DFT results

When the reaction SiMe2(nOct)(NMe2) → SiMe2(nOct)* + NMe2* (SiMe2(nOct)(NMe2) = (dimethylamino)dimethyl(octyl)silane) on amorphous HfO2 with 6.7 OH per nm² (2.39 nm² cell) is calculated with optB88-vdW//r²SCAN+rVV10 (remark: r2SCAN+rVV10 missed its lab check on barriers; includes a rearrangement of the surface; one patch of a glass that a learned potential made), the activation energy from the adsorbed state is 1.53 eV.
When the reaction Ru(chd)(CO)3 → C9H7O3Ru* + H* (by C-H scission, on the surface's metal atoms; Ru(chd)(CO)3 = tricarbonyl(1,3-cyclohexadiene)ruthenium) on bare cubic TaN(100), distorted (1.54 nm² cell) is calculated with optB88-vdW//r²SCAN+rVV10 (remark: r2SCAN+rVV10 missed its lab check on barriers; a structure isn't fully relaxed; its electronic state is in doubt; other bonds change too; the ideal slab's distortion is peculiar to this cell), the activation energy from the adsorbed state is 1.25 eV and the energy of the transition state with respect to the separated reactants is -1.65 eV.
We ran optB88-vdW//r²SCAN+rVV10 on the reaction Ru(CO)3(tmm·H)* + H2 → Ru(CO)2(tmm·H)(H2)* + CO on Si(100)-(2×1), with one H on each dimer atom, carrying the product of Si-H* + Ru(tmm)(CO)3 → Si-Ru(CO)3(tmm·H)* (1.18 nm² supercell) (remark: not checked against measurements; from a constrained structure, not a true saddle; the precursor's own reaction is doubtful) and found that its activation energy from the adsorbed state is 1.27 eV and its energy of the transition state with respect to the separated reactants is 1.22 eV.
When the reaction [C5H9O2]* + Mo(CO)6 → [C5H9O2]Mo(CO)5* + CO at a full inhibitor layer of pivalic acid (bound by tBuCOOH → C5H9O2* + ½ H2; 3.9 per nm²), less one molecule per cell, on pristine TiN(100) (1.78 nm² supercell) is calculated with r²SCAN+rVV10 (remark: not checked against measurements; from a constrained structure, not a true saddle; its electronic state is in doubt), the activation energy from the adsorbed state is 4.50 eV.
When the reaction Ru(tmm)(CO)3 → Ru(tmm)(CO)2* + CO (Ru(tmm)(CO)3 = tricarbonyl(trimethylenemethane)ruthenium) at a full inhibitor layer of butylphosphonic acid (bound by BuPO3H2 + OH* → PC4H10O3* + H2O; 3.8 per nm²), less one molecule per cell, on native-oxide model for ruthenium consisting of a disordered RuO$_{2}$ layer on Ru(0001) with 3.8 OH per square nanometre (1.57 nm² supercell) is calculated with r²SCAN+rVV10 (remark: not checked against measurements; from a constrained structure, not a true saddle; one patch of a glass that a learned potential made; the reference layer relaxed to a lower form), the activation energy from the adsorbed state is 3.54 eV.
When the reaction C2F3O2* + H2O → CF3COOH + OH* at a full inhibitor layer of CF3COOH (bound by CF3COOH + OH* → C2O2F3* + H2O; 3.4 per nm²) on amorphous SiO$_{2}$ with 4.1 OH per 100 Å² of surface (1.45 nm² supercell) is calculated with rev-vdW-DF2//r²SCAN+rVV10 (remark: r2SCAN+rVV10 missed its lab check on layers' densities and losses; an unconfirmed saddle; one patch of a glass that a learned potential made; the slab has a lower form), the activation energy from the adsorbed state is 0.73 eV and the energy of the transition state with respect to the separated reactants is 0.18 eV.
When the reaction CoCp(CO)2 → C7H4CoO2* + H* (by C-H scission; CoCp(CO)2 = dicarbonyl(cyclopentadienyl)cobalt) on clean Cu(111) (0.88 nm² supercell) is calculated with optB88-vdW//r²SCAN+rVV10 (remark: r2SCAN+rVV10 missed its lab check on barriers; a structure isn't fully relaxed), the activation energy from the adsorbed state is 1.41 eV.
When the reaction N-H* + Mn(iPr-amd)2 → N-Mn(iPr-amd)* + HiPr-amd (Mn(iPr-amd)2 = bis(N,N'-diisopropylacetamidinato)manganese) on amorphous Si$_{3}$N$_{4}$ with 4.3 NH$_{2}$ and 4.3 NH per 100 Å² of surface (2.33 nm² supercell) is calculated with optB88-vdW//r²SCAN+rVV10 (remark: r2SCAN+rVV10 missed its lab check on barriers; a higher saddle may lie on the way; its edge-sharing tetrahedra may be unusually reactive; one patch of a glass that a learned potential made; the adsorbed molecule has a nearly broken bond; the slab has a lower form), the activation energy from the adsorbed state is 0.18 eV.
We ran optB88-vdW//r²SCAN+rVV10 on the reaction [C6H5N]H* + MoO2(acac)2 → [C6H5N]MoO2(acac)* + Hacac (MoO2(acac)2 = bis(acetylacetonato)dioxomolybdenum) at a full inhibitor layer of aniline (bound by aniline + OH* → C6H6N* + H2O; 4.5 per nm²), less one molecule per cell, on amorphous Al$_{2}$O$_{3}$ with 7.2 OH per 100 Å² of surface (1.11 nm² supercell) (remark: not checked against measurements; crowded by its periodic images; one patch of a glass that a learned potential made; the slab has a lower form) and found that its activation energy from the adsorbed state is 1.60 eV.
We ran RPBE//r²SCAN+rVV10 on the reaction C2H3O2* + H2 → AcOH + H* at a full inhibitor layer of acetic acid (bound by AcOH → C2H3O2* + H*; 3.2 per nm²) on clean (001) surface of C54-TiSi$_{2}$ (1.57 nm² supercell) (remark: r2SCAN+rVV10 missed its lab check on layers' densities and losses; other bonds change too; the saddle covers only part of the step; the slab has a lower form) and found that its activation energy from the adsorbed state is 0.79 eV, its energy of the transition state with respect to the separated reactants is 0.82 eV and its largest barrier from a minimum on the path itself is 0.68 eV.
We ran optB88-vdW//r²SCAN+rVV10 on the reaction HfCp2Me2 → Hf(C5H5)2Me* + Me* (HfCp2Me2 = bis(cyclopentadienyl)dimethylhafnium) on clean Mo(110) (1.12 nm² supercell) (remark: r2SCAN+rVV10 missed its lab check on barriers; a higher saddle may lie on the way; a lower path may exist; other bonds change too; the adsorbed molecule has a nearly broken bond) and found that its activation energy from the adsorbed state is 0.00 eV.
When the reaction Si-H* + Hf(MeCp)2Me(OMe) → Si-OMe* + HfH(MeCp)2Me (Hf(MeCp)2Me(OMe) = methoxo(methyl)bis(methylcyclopentadienyl)hafnium) on 4H-SiC(0001), with one H on each top Si atom (0.98 nm² cell) is calculated with ωB97M-V//r²SCAN+rVV10 (remark: r2SCAN+rVV10 missed its lab check on barriers; a lower path may exist; on the hexagonally stacked one of this polytype's two terraces), the activation energy from the adsorbed state is 2.45 eV and the energy of the transition state with respect to the separated reactants is 1.67 eV.
When the reaction MoCl5 → MoCl4* + Cl* at a full inhibitor layer of acetone (bound by acetone → C3H5O* + ½ H2; 4.7 per nm²) on bare W(110) (1.48 nm² cell) is calculated with rev-vdW-DF2//r²SCAN+rVV10 (remark: not checked against measurements; an unconfirmed saddle; the adsorbed precursor is ionized, so this holds only at about one per cell; the inhibitors move aside, over an unknown barrier), the activation energy from the adsorbed state is 0.62 eV.
When the reaction Ru(acac)2(CO)2 → Ru(acac)2(CO)* + CO (Ru(acac)2(CO)2 = bis(acetylacetonato)dicarbonylruthenium) on hydroxylated monoclinic ZrO2(-111), with 4.5 bridging OH per nm² (1.33 nm² cell) is calculated with rev-vdW-DF2//r²SCAN+rVV10 (remark: r2SCAN+rVV10 missed its lab check on barriers; crowded by its periodic images; includes a rearrangement of the surface; the adsorbed molecule has a nearly broken bond), the activation energy from the adsorbed state is 2.63 eV.
When the reaction Hf(MeCp)2Me2 → C14H19Hf* + H* (by C-H scission; Hf(MeCp)2Me2 = dimethylbis(methylcyclopentadienyl)hafnium) on amorphous MoO$_{3}$ with 4.1 OH/nm² (model of the native oxide on Mo) (1.46 nm² supercell) is calculated with rev-vdW-DF2//r²SCAN+rVV10 (remark: r2SCAN+rVV10 missed its lab check on barriers; a higher saddle may lie on the way; an unconfirmed saddle; one patch of a glass that a learned potential made), the activation energy from the adsorbed state is 1.58 eV and the energy of the transition state with respect to the separated reactants is 0.78 eV.
We ran optB88-vdW//r²SCAN+rVV10 on the reaction HfCp(NMe2)3 → C11H22HfN3* + H* (by C-H scission; HfCp(NMe2)3 = (cyclopentadienyl)tris(dimethylamido)hafnium) on NiSi(010) (bare, space group Pnma, shortest axis b) (1.13 nm² supercell) (remark: r2SCAN+rVV10 missed its lab check on barriers; crowded by its periodic images; the slab has a lower form) and found that its activation energy from the adsorbed state is 1.35 eV and its energy of the transition state with respect to the separated reactants is -0.52 eV.
When the reaction MoCl5 → MoCl4* + Cl* at a full inhibitor layer of 3-hexyne (bound by hexyne + H* → C6H11*; 2.8 per nm²) on wurtzite CoO(0001) with 5.7 bridging OH per nm² (a model of cobalt's native oxide) (1.40 nm² cell) is calculated with rev-vdW-DF2//r²SCAN+rVV10 (remark: not checked against measurements; from a constrained structure, not a true saddle; its electronic state is in doubt; the adsorbed precursor is ionized, so this holds only at about one per cell; this method nearly closes the oxide's gap), the activation energy from the adsorbed state is 1.55 eV.
We ran RPBE//r²SCAN+rVV10 on the reaction RuCp2 → Ru(C5H5)* + C5H5* (RuCp2 = bis(cyclopentadienyl)ruthenium) on Ru(0001), with a full layer of H in fcc hollows (1.01 nm² cell) (remark: r2SCAN+rVV10 missed its lab check on barriers; the saddle covers only part of the step; the saddle may be that of another motion) and found that its activation energy from the adsorbed state is 2.72 eV and its energy of the transition state with respect to the separated reactants is 2.97 eV.
When the reaction Mo(cht)(CO)3 → C10H7MoO3* + H* (by C-H scission; Mo(cht)(CO)3 = tricarbonyl(cycloheptatriene)molybdenum) on amorphous WO$_{3}$ with 4.1 × 10¹⁴ OH/cm² (model of W native oxide) (1.46 nm² supercell) is calculated with r²SCAN+rVV10 (remark: this method missed its lab check on barriers; a higher saddle may lie on the way; an unconfirmed saddle; one patch of a glass that a learned potential made), the activation energy from the adsorbed state is 2.17 eV and the energy of the transition state with respect to the separated reactants is 1.21 eV.
We ran rev-vdW-DF2//r²SCAN+rVV10 on the reaction Ru(acac)2(CO)* + H2 → RuH(acac)(CO)* + Hacac on amorphous TiO2 with 4.1 OH per nm², carrying the product of Ru(acac)2(CO)2 → Ru(acac)2(CO)* + CO (1.46 nm² supercell) (remark: not checked against measurements; one patch of a glass that a learned potential made) and found that its activation energy from the adsorbed state is 0.90 eV, its energy of the transition state with respect to the separated reactants is 0.82 eV, its reaction energy before product desorption, relative to the separated reactants is 0.76 eV, its overall energy change of reaction from isolated reactants to isolated products is 1.07 eV and its gaseous product desorption energy is 0.31 eV.
When the reaction Co(CO)3(NO) → Co(CO)2(NO)* + CO* on clean Co(0001) (0.84 nm² supercell) is calculated with rev-vdW-DF2//r²SCAN+rVV10 (remark: r2SCAN+rVV10 missed its lab check on barriers), the activation energy from the adsorbed state is 0.08 eV and the energy of the transition state with respect to the separated reactants is -2.48 eV.
When the reaction HfCp(NMe2)3 → Hf(C5H5)(NMe2)2* + NMe2* (HfCp(NMe2)3 = (cyclopentadienyl)tris(dimethylamido)hafnium) on pristine TiC(100) (1.21 nm² supercell) is calculated with optB88-vdW//r²SCAN+rVV10 (remark: r2SCAN+rVV10 missed its lab check on barriers; a higher saddle may lie on the way; crowded by its periodic images; the saddle covers only part of the step; the saddle may be that of another motion), the activation energy from the adsorbed state is 0.47 eV and the energy of the transition state with respect to the separated reactants is -1.14 eV.
We ran HSE06-D3(BJ)//r²SCAN+rVV10 on the reaction Ru(EtCp)* + H2 → RuH* + EtCpH on Cu2O(100) with 5.6 bridging OH per nm² (a model of copper's native oxide), carrying the product of O-H* + Ru(EtCp)(dmpd) → O-Ru(EtCp)* + Hdmpd (1.43 nm² cell) (remark: not checked against measurements; a spin crossing wasn't calculated; its electronic state is in doubt; the precursor's own reaction is doubtful) and found that its activation energy from the adsorbed state is 1.33 eV, its energy of the transition state with respect to the separated reactants is 1.21 eV and its largest barrier from a minimum on the path itself is 1.14 eV.
When the reaction Ge-H* + B2H6 → Ge-B2H5* + H2 on Ge(100) (2×1) reconstructed surface with every dimer atom capped by one H (1.28 nm² supercell) is calculated with ωB97M-V//r²SCAN+rVV10 (remark: r2SCAN+rVV10 missed its lab check on barriers; a higher saddle may lie on the way; other bonds change too; the saddle may be that of another motion), the activation energy from the adsorbed state is 1.48 eV and the energy of the transition state with respect to the separated reactants is 1.21 eV.
When the reaction O-H* + MoCl5 → O-MoCl4* + HCl on Si$_{0.5}$Ge$_{0.5}$(100) with OH on the Si end and H on the Ge end of each dimer, placed on alternate sides of the row (1.22 nm² supercell) is calculated with rev-vdW-DF2//r²SCAN+rVV10 (remark: r2SCAN+rVV10 missed its lab check on barriers; one random arrangement of the alloy), the activation energy from the adsorbed state is 0.65 eV and the energy of the transition state with respect to the separated reactants is -0.80 eV.
When the reaction Hf(NEtMe)4 → Hf(NEtMe)3* + NEtMe* (Hf(NEtMe)4 = tetrakis(ethylmethylamido)hafnium) on bare W-terminated (0001) surface of WC (0.88 nm² supercell) is calculated with optB88-vdW//r²SCAN+rVV10 (remark: r2SCAN+rVV10 missed its lab check on barriers; a lower, reacted state exists; crowded by its periodic images), the activation energy from the adsorbed state is 0.90 eV.
We ran optB88-vdW//r²SCAN+rVV10 on the reaction [C4H9S]* + Ru(EtCp)2 → EtCp* + [C4H9S]Ru(EtCp) (Ru(EtCp)2 = bis(ethylcyclopentadienyl)ruthenium) at a full inhibitor layer of butanethiol (bound by BuSH + OH* → C4H9S* + H2O; 5.8 per nm²) on hydroxylated h-La$_{2}$O$_{3}$(0001) with 10.0 OH nm⁻² (1.20 nm² supercell) (remark: not checked against measurements; crowded by its periodic images; from a constrained structure, not a true saddle; the slab has a lower form; the surface has many forms, and lower ones may exist) and found that its activation energy from the adsorbed state is 10.73 eV.
We ran rev-vdW-DF2//r²SCAN+rVV10 on the reaction Hf(NEtMe)4 → Hf(NEtMe)3* + NEtMe* (with further changes of bonds; Hf(NEtMe)4 = tetrakis(ethylmethylamido)hafnium) on hydroxylated wurtzite ZnO(0001) (5.6 bridging OH/nm²) (1.08 nm² supercell) (remark: r2SCAN+rVV10 missed its lab check on barriers; crowded by its periodic images; includes a rearrangement of the surface; the polar slab has an unscreened field) and found that its activation energy from the adsorbed state is 0.61 eV.